DFT results

Calculations on CoIr$_2$ (space group Immm, no. 71) with r2SCAN meta-GGA yield an energy of formation of 0.0 eV per atom.
Calculations on U$_2$RhC$_2$ (space group I4/mmm, no. 139) with r2SCAN, at 300 K with vibrations yield a volume at 300 K with vibrations by r2SCAN of 15.33 Å³ per atom.
Calculations on MoRu$_3$ (space group P6$_3$/mmc, no. 194) with isotropic Eliashberg theory in r2SCAN yield a superconducting temperature by isotropic Eliashberg theory of 7.8 K.
Calculations on the Ti$_3$Mo$_3$B$_4$(012) surface (space group Amm2, no. 38) with r2SCAN meta-GGA yield a surface energy of 3.4 J/m².
Calculations on chalcopyrite CuAlSe2 (space group I-42d) (temperature: 600, bands: hse06, carriers: holes, doping: 19) with perturbation theory (r2SCAN) yield an electronic permittivity, as AMSET was given it of 7.0.
Calculations on ScCr(BO3)2 (space group R-3) with r2SCAN+U (remark: the magnetic order is undecided) yield a largest atomic moment of 2.48 μB, a magnetisation of 0.37 T and a lead of parallel spins over the best other order of 0.0 meV per magnetic atom.
Calculations on Mg2CdTe3 (space group Cc) with r2SCAN meta-GGA yield an energy of formation of -0.9 eV per atom.
Calculations on La$_3$InTe$_6$ (space group P2$_1$2$_1$2, no. 18) with r2SCAN+rVV10 yield a bulk modulus of 49 GPa.
With r2SCAN meta-GGA, we obtain for the ScFe$_3$Si$_2$(10-11) surface (space group P6/mmm, no. 191) a work function of 4.4 eV.
Calculations on SrZnO$_2$ (space group Pnma, no. 62) with HSE06 hybrid DFT yield a birefringence at 193 nm on HSE06's bands of 0.160 and a refractive index at 193 nm on HSE06's bands of 2.17.
Calculations on ordered Sc$_{0.25}$Ga$_{0.75}$N (space group Cm, no. 8) with r2SCAN meta-GGA yield a theoretical band gap of 2.6 eV.
Calculations on Mg2CdS3 (space group Fdd2) with r2SCAN meta-GGA yield a volume of 24 Å³ per atom.
Calculations on Ho$_3$WO$_7$ (space group C222$_1$, no. 20) with r2SCAN+U yield a volume of 13 Å³ per atom.
With r2SCAN meta-GGA, we obtain for BaVS$_3$ (space group Cmc2$_1$, no. 36) (remark: the magnetic order is undecided) a largest atomic moment of 0.89 μB, a magnetisation of 0.00 T and a lead of parallel spins over the best other order of -1 meV per magnetic atom.
With r2SCAN meta-GGA, we obtain for Sc3GaS (space group Pnma) a theoretical band gap of 0.0 eV.
With derived from AMSET without the carriers' screening of phonons (r2SCAN's bands fitted to HSE06's, with spin-orbit coupling), and from the phonons' Boltzmann equation (r2SCAN+rVV10), we obtain for NaGaO$_2$ (space group Pna2$_1$, no. 33) a peak figure of merit with electrons at 600 K for the lattice scaled from 300 K of 0.0219.
Calculations on calcium tin nitride (CaSnN₂) (space group Pna2₁) with AMSET (on r2SCAN's bands) yield a mobility of electrons in the photodiode of 204.2 cm²/(V s) and a mobility of holes in the photodiode of 9.6 cm²/(V s).
Calculations on In4Se3 (space group Pnnm) (temperature: 600, carriers: electrons, doping: 19) with phonons at Γ and the response to a field (r2SCAN+rVV10) yield a static permittivity, as AMSET was given it of 27.3 and a polar phonon's effective energy of 15 meV.
Calculations on the AgGaSeS(11-1) surface (space group Cc, no. 9) with r2SCAN meta-GGA yield a surface energy of 0.4 J/m².
Calculations on ErRh2B2C (space group I4/mmm) with DFT (PBEsol) yield an energy of formation of -0.6 eV per atom.
With DFT (PBEsol), we obtain for RbLuO$_2$ (space group R-3m, no. 166) (temperature: 300) a lattice thermal conductivity in its best direction at 300 K by the Boltzmann equation in PBEsol of 9.73 W/(m K), a mean lattice thermal conductivity with one isotope of each element at 300 K by the Boltzmann equation in PBEsol of 8.03 W/(m K), a share of the heat-carrying phonons' scattering that is by four-phonon collisions at 300 K by the Boltzmann equation in PBEsol of 13.8 %, a free path beyond which half of the heat is carried at 300 K by the Boltzmann equation in PBEsol of 19.2 nm, a lattice thermal conductivity along a at 300 K by the Boltzmann equation in PBEsol of 9.73 W/(m K) and a lattice thermal conductivity along b at 300 K by the Boltzmann equation in PBEsol of 9.73 W/(m K).
With r2SCAN meta-GGA, we obtain for SmIn₂Bi intermetallic (space group P4/mmm) a shear modulus of 19 GPa and a Young's modulus of 52 GPa.
Calculations on La$_3$In$_5$O$_{12}$ (space group Ia-3d, no. 230) with r2SCAN+rVV10 yield a bulk modulus of 136 GPa.
Calculations on Cu$_2$CdGeTe$_2$S$_2$ (space group C2, no. 5) with HSE06 hybrid DFT yield a theoretical band gap of 1.1 eV.
Calculations on ordered Hf$_{0.25}$Zr$_{0.75}$N (space group R-3m, no. 166) with phonons alone in r2SCAN, at 300 K yield a mean free path of electrons at 300 K in r2SCAN of 4.6 nm.
Calculations on YbPSe$_3$ (space group R-3, no. 148) with HSE06+D3 yield a highest vibration at Γ, without the longitudinal shift, in HSE06 of 517 cm⁻¹, a share of the strongest infrared line in the strength of all, in HSE06 of 68 %, a strength of the strongest infrared line in HSE06 of 424 km/mol per formula unit, a strength per volume of all the infrared lines in HSE06 of 4.96 km/mol per Å³ and a frequency of the strongest infrared line in HSE06 of 461 cm⁻¹.
With HSE06 hybrid DFT, we obtain for Ruddlesden-Popper K$_3$Mn$_2$F$_7$ an energy of formation of -2.9 eV per atom.
With r2SCAN meta-GGA, we obtain for CuBe$_2$GaS$_4$ (space group I-4, no. 82) a shear modulus of 53 GPa and a Young's modulus of 134 GPa.
With r2SCAN meta-GGA, we obtain for NiAs-type IrSn a mean ε2 of the transitions between bands from 800 to 2500 nm of 16.6, a mean absorption of a small sphere in water from 700 to 1350 nm of 6.6 μm² per μm³ and a mean absorption of a small sphere in water from 400 to 700 nm of 19.7 μm² per μm³.
Calculations on Mg6GaGe2 (space group Immm) with r2SCAN+rVV10 yield a density of 3.07 g/cm³, an energy above competing phases of 34 meV/atom, a cohesive energy of 2.70 eV/atom and a states at Fermi level of 0.25 per eV per atom.
With r2SCAN, with independent particles, we obtain for ThCo$_2$Sn$_2$ (space group P4/nmm, no. 129) a film's extinction coefficient k at 365 nm of 2.31 and a film's refractive index n at 365 nm of 2.68.
Calculations on dolomite-type BaSn(BO$_3$)$_2$ with r2SCAN meta-GGA yield an energy of formation of -2.6 eV per atom.